Calculated properties

beta-Ga2O3 (C2/m), Al on Ga's site next to interstitial H, charge +1, at a 6-fold site of Ga, Cs symmetry, atom: the defect's H, with 1 O as neighbours
functional: DFT (r2SCAN)
distance H···O (to the nearest acceptor that the O-H faces): 2.2 Å
distance O···O (to the nearest acceptor that the O-H faces): 2.97 Å
angle O-H···O (to the nearest acceptor that the O-H faces): 135 degrees

Ag at the (10-11)[1-210] symmetric tilt grain boundary in hcp Ru, substituting for Ru, 7.6 solute atoms per nm²
functional: r2SCAN + Landauer transport
remark: this method missed its lab check on pure metals' clean boundaries; may not be converged
specific resistance added to the clean boundary's: 0.383 fΩ m²
specific resistance: 0.667 fΩ m²
mean electron reflection probability: 52.0 %
Landauer conductance per area: 0.7799 ×10¹⁵ S/m²

am-InGaZnO4, In atom (bonded to 5 O; 3.64 Å from the defect) at interstitial H (charge +1; as a hydroxyl; nearest metals Zn at 2.3 Å, In at 2.5 Å, In at 2.6 Å, Ga at 2.8 Å and Zn at 3.0 Å)
functional: HSE06 on r2SCAN geometries
remark: such values missed their lab check, which had only other elements; a learned potential made the glass
quadrupole coupling C_Q of ¹¹⁵In: 253 MHz

methylated amorphous SiO2 (a model of SiOCH), with 2.8 Si-CH3 and 1.4 OH per nm², carrying the product of O-H* + Ru(C6H6)(chd) → O-Ru(C6H6)(chd·H)*, reaction Ru(C6H6)(chd·H)* + H2 → RuH(C6H6)(chd·H)* + H* (with that H on an atom that held the fragment), simulation cell cross-section 1.45 nm²
functional: r2SCAN+rVV10
remark: one patch of a glass that a learned potential made; the slab may have a lower form
Bader charge of the reacting O atom at the transition state: -1.57 e
Bader charge of the reacting Ru atom at the transition state: 0.88 e

Si2N2O (Cmc21), interstitial Na, in the lowest form on its migration path
functional: DFT (PBEsol)
remark: not checked against measurements
relaxation volume (charge +1, Fermi level at the valence band top): -0.6 Å³
relaxation volume (charge +1, Fermi level at the conduction band bottom): 9.8 Å³

gas-phase dissociative electron attachment e⁻ + Htriaz → CH3CHNNNHCH(CH3)2 + CH3⁻, parent molecule: 1,3-diisopropyltriazene
functional: ωB97M-V//ωB97X-D3(BJ)
remark: not checked against measurements
thermochemical threshold energy at 0 K: 2.91 eV

P-for-Al substitution at the CSL interface of RuAl(110) and 3C-SiC(111) (Si-terminated), area per solute 1.64 nm², supercell with 13:20 surface cells, rotation angle 16.1°, in-plane strains in SiC of 0.8% and -1.3%
functional: RPBE
remark: the same calculation in r2SCAN missed its lab check; an idealized interface, with no sites tried inside the SiC
Rice-Wang change in the work of separation per solute atom (negative if embrittling) (solute on the RuAl fracture surface): -0.20 eV

vacuum-separated HfO2 (111) slab containing 5 cation planes and constructed from the nonpolar orthorhombic structure (space group Pbcn), Miller indices referred to a 4.9 × 5.7 × 5.2 Å cell, 2 H2O adsorbed per 48 Å² surface cell on each side
functional: r2SCAN+rVV10
remark: not checked against measurements
spacing between cation layers 1 and 2 (counted from the surface, mean of both faces): 3.040 Å
spacing between cation layers 2 and 3 (counted from the surface, mean of both faces): 3.029 Å

SrAg2Si2 (I4/mmm, No. 139)
functional: DFT (r2SCAN)
remark: not checked against measurements
electron-phonon coupling constant λ: 0.258
transport electron-phonon coupling constant λ_tr (along a): 0.273
transport electron-phonon coupling constant λ_tr (along c): 0.250
logarithmic average phonon energy ω_log: 18.4 meV

surface reaction SiH2N(C(CH3)(NCH3))(CH3)(ads) → Me-amd(ads) + SiH2(ads) on CoSi(100) (Co/Si termination), Me-amd: N,N'-dimethylacetamidinate
functional: optB88-vdW//rev-vdW-DF2
remark: the same calculation in rev-vdW-DF2 missed its lab check
activation barrier from the adsorbed reactant: 0.31 eV

the gas-phase dissociative electron attachment e⁻ + IrCp(CO)(SMe2) → Ir(CO)(SMe2)⁻ + Cp
functional: r2SCAN-D4//ωB97X-D3(BJ)
remark: not checked against measurements
thermochemical threshold energy at 0 K: 2.54 eV

NiAl (Pm-3m), free-standing 1.07 nm thick (111) film, 13 atomic layers, both faces Al-terminated
functional: RPBE on rescaled r2SCAN geometries
density of states at the Fermi level: 0.332 states/(eV atom)

Ca/Hf co-substituted AlN in the layered hexagonal phase, kept flat, with cation-site fractions of 12.5% and 12.5%, respectively, stress-free, Al36Ca6Hf6N48 SQS supercell, one configuration
functional: DFT (PBEsol)
remark: the same calculation in HSE06 missed its lab check
calculated band gap (counting any defect levels): 1.4 eV

gaseous ReS⁺, quintet, cation of: rhenium monosulfide
functional: ωB97X-D3(BJ)
zero-point energy: 0.032 eV
harmonic wavenumber: 511 cm-1

single Na atom on Se-deficient freestanding monolayer 1H-WSe2, two neighbouring Se atoms removed from the top surface, adatom arriving from the upper side, at its relaxed position
functional: r2SCAN+rVV10
Bader charge of Na: 0.88 e
Hirshfeld moment of Na: 0.01 μB
net spin moment: 1 μB
shortest Na-W distance: 3.26 Å

gaseous Cr(acac)3⁻, quintet, anion of: tris(acetylacetonato)chromium
functional: PBE0-D3(BJ)//ωB97X-D3(BJ)
remark: the triplet is spin-contaminated, so the true gap may differ much; a ground state's spin is unsure
electronic energy of the triplet relative to the quintet: -0.14 eV